Calculated properties

MEAM (force field) predicts that Co₂Pd (P-3m1) (-2% biaxial strain parallel to (0001)) has a strain energy of 11.81 meV per atom and an average in-plane stress (σxx + σyy)/2 (tensile > 0) of -7.998 GPa.
DFT (PBE) predicts that CoAsP (P21) (-3.6% biaxial strain in the (001) plane) has a strain energy of 43.43 meV per atom.
PBE+D3(BJ) predicts that BiSb₃Te₆ (R3m) (uniaxial strain ε = +1% along [1-100]) has a strain energy of 0.490 meV per atom and a σ_uniaxial (tensile > 0) of 0.491 GPa.
DFT (PBE) gives Na4AsBr (I4/mmm) (-3% biaxial strain in the (001) plane, other dimensions held) a strain energy of 9.102 meV per atom and an average in-plane stress (σxx + σyy)/2 (tensile > 0) of -1.502 GPa.
MACE-MPA-0 (machine-learned potential) predicts that defect pyrochlore CsW₂O₆ (under biaxial strain of +3% in the (001) plane, other dimensions fixed) has a strain energy of 20.84 meV per atom and an average in-plane stress (σxx + σyy)/2 (tensile > 0) of 6.596 GPa.
CHGNet 0.3.0 (machine-learned potential) gives GaAl₂P₃ (Cm) (uniaxial strain ε = +1.5% along [001]) a strain energy of 0.736 meV per atom and a σ_uniaxial (tensile > 0) of 0.737 GPa.
CHGNet 0.3.0 (machine-learned potential) gives YFeCu (Imma) (+2% biaxial strain in the (001) plane, other dimensions held) a strain energy of 6.884 meV per atom and an average in-plane stress (σxx + σyy)/2 (tensile > 0) of 3.217 GPa.
DFT (PBEsol) gives Ba₃Y₂S₆ (I4/mmm) ([100], [001] shear strain component = +3.38%) a strain energy of 0.733 meV per atom and a τ of 0.289 GPa.